Simulation summary

We ran r2SCAN meta-GGA on cubic double perovskite Ba2MgWO6 and found that its maximum phonon frequency is 811 cm-1, its centroid of the phonon DOS is 323 cm-1, its θ_D (from mean phonon frequency) is 619 K, its largest phonon DOS gap is 89 cm-1, its vibrational energy at 0 K is 60.0 meV/atom and its constant-volume specific heat capacity at 298 K is 0.343 J g⁻¹ K⁻¹. We ran r2SCAN+rVV10 on monoclinic CuMnInSe3 in #8 (remark: may be too low, without LO-TO splitting) and found that its maximum phonon frequency is 241 cm-1. When SrTaO3 in Pnma is calculated with r2SCAN meta-GGA (remark: may be too low, without LO-TO splitting), the maximum phonon frequency is 765 cm-1. We ran r2SCAN meta-GGA on monoclinic BaPt4As6 in #15 and found that its maximum phonon frequency is 284 cm-1, its centroid of the phonon DOS is 167 cm-1, its θ_D (from mean phonon frequency) is 321 K, its largest phonon DOS gap is 9 cm-1, its vibrational energy at 0 K is 31.1 meV/atom and its constant-volume specific heat capacity at 298 K is 0.189 J g⁻¹ K⁻¹. We ran r2SCAN+U on AlVW2O8 in P2/c and found that its maximum phonon frequency is 842 cm-1, its frequency of the highest longitudinal optical (LO) mode at the Γ point is 842 cm-1, its centroid of the phonon DOS is 409 cm-1, its θ_D (from mean phonon frequency) is 785 K, its largest phonon DOS gap is 0 cm-1 and its vibrational energy at 0 K is 76.1 meV/atom. When tetragonal MnC4N6 in #136 is calculated with r2SCAN meta-GGA, the maximum phonon frequency is 2334 cm-1, the frequency of the highest longitudinal optical (LO) mode at the Γ point is 2334 cm-1, the centroid of the phonon DOS is 636 cm-1, the θ_D (from mean phonon frequency) is 1220 K, the largest phonon DOS gap is 846 cm-1 and the vibrational energy at 0 K is 118.3 meV/atom. We ran r2SCAN meta-GGA on tetragonal Ti3Si2 in #127 and found that its maximum phonon frequency is 463 cm-1, its centroid of the phonon DOS is 277 cm-1, its θ_D (from mean phonon frequency) is 531 K, its largest phonon DOS gap is 36 cm-1, its vibrational energy at 0 K is 51.5 meV/atom and its constant-volume specific heat capacity at 298 K is 0.534 J g⁻¹ K⁻¹. When MgMnTe2 in P-4m2 is calculated with r2SCAN+rVV10, the maximum phonon frequency is 292 cm-1, the frequency of the highest longitudinal optical (LO) mode at the Γ point is 290 cm-1, the centroid of the phonon DOS is 144 cm-1, the θ_D (from mean phonon frequency) is 276 K, the largest phonon DOS gap is 54 cm-1 and the vibrational energy at 0 K is 26.7 meV/atom.